Simulation summary

Within B2GP-PLYP-D3(BJ)//ωB97X-D3(BJ), the gas-phase dissociation PH2(NEt2) → PH2 + NEt2 (remark: not checked against measurements) is found to have a bond strength (BDE, 0 K) of 2.71 eV.
An O atom (bonded to 1 In, 1 Ga and 1 Zn; 2.90 Å from the defect) at an O vacancy holding one H (charge -1; as H on metal; the missing O was bonded to 2 In and 1 Ga; nearest metals Ga at 1.8 Å, In at 2.2 Å, Zn at 2.7 Å, Ga at 3.0 Å and In at 3.2 Å) in low-density non-crystalline InGaZnO<sub>4</sub> (mass density 4.75 g/cm³) was studied in HSE06 on r2SCAN geometries (remark: such values missed their lab check; a learned potential made the glass; it may ionize in a larger cell; metals trap two of the electrons, and in HSE06 such forms are almost never as stable as charge +1), where its ¹⁷O quadrupolar coupling constant C_Q equals 5.47 MHz.
the reaction Ru(dmbd)(CO)3* → Ru(dmbd)(CO)2* + CO* on Al-terminated RuAl(100) (dmbd: 2,3-dimethylbutadiene) was studied in RPBE//rev-vdW-DF2, where its transition-state energy referenced to the vapour-phase reactant equals 1.10 eV.
TiO<sub>2</sub> in the rutile structure with Al on 2 of the Ti sites and 1 O site left vacant in 16 formula units (lowest arrangement found, (001) film at -2% biaxial strain, space group Cm, the ideal rutile cell's axes a ≤ b, single domain at 0 K and fixed strain) was studied in PBEsol (remark: the same calculation in r2SCAN+rVV10 missed its lab check; the rutile cell can't hold a distortion that may lower it; functionals disagree on whether it's polar; seems to include a switch that may be irreversible; the cell is polar, so this may be a frozen ferroelectric's response; r2SCAN+rVV10 missed a lab check of how strain shifts anatase's soft mode; undoped rutile TiO2 comes out much too soft), where its out-of-plane induced polarization at 1 MV/cm (softer sense) equals 24.89 μC/cm² and its stored energy density U (E = 1 MV/cm, out of plane, softer polarity) equals 6.34 J/cm³.
the second transition state in the aqueous cleavage of the Si-N bond of Si(NHSiH3)(OSiH3)(OH)-NHSiH3 (a cluster model of silicon oxynitride) by HF (3 further explicit waters, etchant at 1 mol/L, associative path; at this point: Si-N breaks) was studied in B3LYP-D4/C-PCM, where its Si-N bond distance (bond to the leaving group) equals 2.584 Å and its magnitude of the imaginary vibrational frequency equals 110 cm^-1.
A surface Zr atom (bonded to 6 O, and to Cl of the adsorbate; 1.3 Å below the adsorbate-free surface's top heavy atom) beside the adsorbed product of the step MoO2Cl2 → MoO2Cl* + Cl* on bare monoclinic ZrO2(-111) (coverage 0.75 per nm²) was studied in PBEsol ΔSCF on r2SCAN+rVV10 geometries (remark: its lab check passed, but had no case like this; the product may have lower forms; less sure for a transition metal in a compound), where its Zr 3d5/2 chemical shift referenced to the substrate's own Zr 3d5/2 line equals 0.03 eV.
The reaction O-AlCl2* + H2O → O-AlCl(OH)* + HCl (co-reactant's ligand exchange; following O-H* + AlCl3 → O-AlCl2* + HCl; the grafted Al is bonded to one O and two OH of the surface) on hydroxylated α-Al<sub>2</sub>O<sub>3</sub> substrate, (0001) face, bridging OH site density 15.3 nm⁻² (1.37 nm² cell) was studied in r2SCAN+rVV10 (remark: not checked against measurements), where its energy of adsorption before reaction, with negative values for bound states equals -0.79 eV and its reaction energy from separated reactants to separated products equals 0.21 eV.
An O atom (bonded to O and Si of the surface) of adsorbed atomic O on amorphous SiO2 with 4.1 Si-CH3 per nm² (coverage 0.69 per nm²) was studied in HSE06 ΔSCF on r2SCAN+rVV10 geometries (remark: its lab check passed, but had no case like this; one small patch, and a learned potential made the glass; at best metastable, as a reacted form is lower; a bond of the surface opens; less sure, as electrons probably drifted into a level that the hole pulls down), where its binding energy E<sub>b</sub> of the oxygen 1s level with respect to the vacuum level of the surface without adsorbates (calibrated to one measured line) equals 538.23 eV and its O 1s chemical shift referenced to the substrate's own O 1s line equals 0.95 eV.
the gas-phase dissociation CF3CF=CHF⁻ → CF3CFCH + F⁻ (parent molecule: (Z)-1,2,3,3,3-pentafluoropropene) was studied in ωB97M-V//ωB97X-D3(BJ) (remark: not checked against measurements; the ion is twisted about the double bond; the ion is at best metastable), where its dissociation energy at 0 K equals 1.90 eV.
Within ωB97X-D3(BJ), the gas-phase protolysis SiH3N(CH3)2 + HCOOH → SiH2(N(CH3)2)(OCHO) + H2 is found to have a ΔS<sub>rxn</sub> at 298 K and 1 bar of -51.9 J/(mol K) and a zero-point energy correction to the reaction enthalpy of -15.6 kJ mol⁻¹.
Within LAK on r2SCAN geometries, a Zn atom (bonded to 4 O; to 5 O without the defect; 2.33 Å from the defect) at an O vacancy holding one H (charge -1; as H on metal; the missing O was bonded to 1 In, 1 Ga and 2 Zn; nearest metals Zn at 1.6 Å, In at 2.0 Å, In at 2.2 Å, Zn at 2.3 Å and Ga at 3.0 Å) in amorphous 4:2:3 indium-gallium-zinc oxide (remark: such values missed their lab check; a learned potential made the glass; it may ionize in a larger cell; metals trap two of the electrons, and in HSE06 such forms are almost never as stable as charge +1) is found to have a ⁶⁷Zn quadrupolar coupling constant C_Q of 16.2 MHz.
An O atom (bonded to 1 In and 2 Ga; 3.64 Å from the defect) at an O vacancy (charge 0; the missing O was bonded to 3 In; nearest metals In at 1.8 Å, In at 2.0 Å, In at 2.6 Å, Ga at 3.4 Å and Ga at 4.0 Å) in amorphous In-Ga-Zn oxide (In:Ga:Zn = 1:2:1) was studied in r2SCAN (remark: not checked against measurements; a learned potential made the glass; includes a lasting rearrangement of the glass; with the core hole its sign may differ), where its initial-state O 1s core-level binding energy shift relative to the O average in the defect-free film equals -0.01 eV and its ΔE<sub>B</sub>(O 1s, initial state) with respect to the same site in the defect-free cell equals -0.16 eV.
the sixth transition state in the aqueous cleavage of the Si-N bond of Si(NH2)3-N(CH3)2 (a cluster model of SiCN) by water (helped by H3PO4) (3 further explicit waters, etchant at 1 mol/L, associative path; at this point: Si-N breaks) was studied in B3LYP-D4/C-PCM, where its Si-N bond distance (bond to the leaving group) equals 3.069 Å and its magnitude of the imaginary vibrational frequency equals 65 cm^-1.
The point defect Si<sub>N</sub> in 2H-aluminium nitride (charge +2, spin 3/2, about C3v symmetry, nucleus: Al with 4 N at 1.86 to 2.11 Å, 1 Si at 2.42 Å and 3 Al at 2.61 Å, 2.42 Å from the atom with the most spin) was studied in HSE06 (remark: the isotropic part lacks core polarization), where its isotropic component of the aluminum-27 hyperfine interaction equals -14.9 MHz and its ²⁷Al anisotropic hyperfine constant b (A∥ = a + 2b) equals 3.06 MHz.
The reaction H* + H* → H2(g) (recombinative desorption) at two neighbouring atoms of a step's edge (Ge-H and Ge-H) on H-terminated Si(001)-(2×1) with nonrebonded SB steps (4.73 nm² cell) was studied in rev-vdW-DF2//r2SCAN+rVV10 (remark: not checked against measurements; a state with two lone dangling bonds may have a lower, spin-polarized form; its electronic state is in doubt), where its overall reaction energy, products separated equals 1.63 eV.
An In atom (bonded to 5 O; to 6 O without the defect; 3.96 Å from the defect) at interstitial H (charge -1; as a hydroxyl; nearest metals Ga at 2.5 Å, In at 2.7 Å, Ga at 2.8 Å, In at 3.1 Å and Ga at 3.3 Å) in amorphous oxide of In and Ga in the atomic ratio 1:1 was studied in LAK on r2SCAN geometries (remark: such values missed their lab check, which had only other elements; a learned potential made the glass; it may ionize in a larger cell; metals trap two of the electrons, and in HSE06 such forms are almost never as stable as charge +1; includes a lasting rearrangement of the glass), where its nuclear quadrupole interaction constant C_Q(¹¹⁵In) equals 229 MHz.
A Zn atom (bonded to 4 O; 2.91 Å from the defect) at an O vacancy (charge +2; the missing O was bonded to 2 In, 1 Ga and 1 Zn; nearest metals In at 2.1 Å, In at 2.3 Å, Ga at 2.4 Å, Zn at 2.9 Å and Ga at 3.3 Å) in amorphous 3:1:2 indium-gallium-zinc oxide was studied in HSE06 on r2SCAN geometries (remark: such values missed their lab check; a learned potential made the glass; includes a lasting rearrangement of the glass), where its ⁶⁷Zn quadrupolar coupling constant C_Q equals -33.5 MHz.
The reaction CoCp(CO)2 → Co(C5H5)(CO)* + CO* (CoCp(CO)2 = dicarbonyl(cyclopentadienyl)cobalt) at a full inhibitor layer of butanethiol (bound by BuSH → C4H9S* + ½ H2; 5.7 per nm²), less one molecule per cell, on clean ruthenium (0001) surface (1.57 nm² cell, gas at 10 Pa) was studied in transition-state theory on optB88-vdW//r2SCAN+rVV10 (remark: not checked against measurements; from a constrained structure, not a true saddle; its electronic state is in doubt; the inhibitors move aside, over an unknown barrier; the top may be a constrained point on the way into the layer; with estimated vibrations), where its log10 of net reaction events per site per second at 150 °C, disregarding competing reactions equals -9.3, its log10 of net reaction events per site per second at 250 °C, disregarding competing reactions equals -7.8 and its log10 of net reaction events per site per second at 350 °C, disregarding competing reactions equals -6.7.
The point defect Na<sub>B</sub> in Al<sub>7</sub>BN<sub>8</sub> (Cm, No. 8) (an ordered alloy) was studied in r2SCAN (remark: this charge state isn't settled), where its shortest Na–N bond length, q = +1 equals 2.24 Å and its magnitude of the Na displacement from its lattice site for defect charge +1 equals 0.19 Å.
Within HISS, a near-interfacial germanium vacancy in a SiO<sub>2</sub>/Si<sub>0.75</sub>Ge<sub>0.25</sub> heterostructure ((001) orientation, Si<sub>0.75</sub>Ge<sub>0.25</sub> strained to match Si) (2.1 Å into the Si0.75Ge0.25 from interface 1, at a site bonded to 1 Ge + 3 Si) (remark: one site in one model; a metastable level in HSE06; a lower state of another sort isn't counted; the same calculation in HSE06 missed its lab check) is found to have a -1/-2 CTL relative to the Si<sub>0.75</sub>Ge<sub>0.25</sub> VBM of 1.10 eV.
Within rev-vdW-DF2, the reaction BH3* → BH2* + H* on Cu(111) (remark: this method missed its lab check) is found to have an activation energy from the adsorbed reactant of 0.64 eV and a transition-state energy referenced to the vapour-phase reactant of -0.79 eV.
Within harmonic transition-state theory on rev-vdW-DF2, *BOH → *OH + *B over Mo(110) (remark: this method missed its lab check on barriers) is found to have a log10 of the forward rate coefficient in s⁻¹ at 200 °C of -2.4, a log10 of the forward rate coefficient in s⁻¹ at 300 °C of 0.1, a log10 of the forward rate coefficient in s⁻¹ at 400 °C of 1.9 and a log10 of the backward rate constant in site⁻¹ s⁻¹ at 300 °C and unit coverages of 1.7.
Within RPBE on rescaled r2SCAN geometries, one additional N atom incorporated in an amorphous Ta<sub>36</sub>Si<sub>14</sub>N<sub>50</sub> matrix (in one cell, at the most stable site, with nearby atoms Si 1.72, Ta 2.01, Ta 2.08, Ta 2.21 Å away, without zero-point energy) (remark: not checked against measurements; a learned potential made the glass) is found to have a solution energy per atom at the most stable site relative to N<sub>2</sub> gas of -1.15 eV.
A free-standing 1.84 nm thick (111) film of CoSi2 (Fm-3m) (18 atomic layers, both faces Si-terminated and cut 0.77 Å above the next Co layer, 300 K, current along [10-1]) was studied in r2SCAN (remark: not checked against measurements), where its ballistic conductance per unit width for a Fermi level shift of -0.2 eV equals 19.3 G₀/nm, its ballistic conductance per unit width for a Fermi level shift of -0.1 eV equals 19.6 G₀/nm, its ballistic conductance per unit width for a Fermi level shift of +0.1 eV equals 18.6 G₀/nm and its ballistic conductance per unit width for a Fermi level shift of +0.2 eV equals 15.7 G₀/nm.